Calculated properties

LaPd2Al2 in P4/nmm, no. 129, (111) face | r2SCAN+rVV10 | surface energy: 1.51 J/m²
Ba2VO4 in P21/c, no. 14, (110) face | r2SCAN | surface energy: 0.67 J/m²
Sr3Ta2O8 in C2/c, no. 15, (22-1) face | r2SCAN | surface energy: 0.65 J/m²
RhAu8 in I4/mmm, no. 139, (100) face | r2SCAN+rVV10 | surface energy: 1.53 J/m²
Ba2InTaO6 in Fm-3m, (100) surface | r2SCAN | surface energy: 1.20 J/m²
AgSn2Sb3 in Immm, (130) surface | r2SCAN | surface energy: 0.35 J/m²
BaLa17Sc6O36 in P1, no. 1, (01-1) face | r2SCAN | surface energy: 1.03 J/m²
Ni7SnTa16O48 in P-1, no. 2, (001) face | r2SCAN+U | surface energy: 1.08 J/m²
ScHf3Si4 in Pmm2, (110) surface | r2SCAN | surface energy: 1.60 J/m²
La5Ge3 in P63/mcm, no. 193, (10-10) face | PBEsol | surface energy: 0.95 J/m²
CuZn2AlSe4 in I-42m, no. 121, (001) face | r2SCAN | surface energy: 0.57 J/m²
ScHfAlSi2 in Imm2, no. 44, (011) face | r2SCAN | surface energy: 1.58 J/m²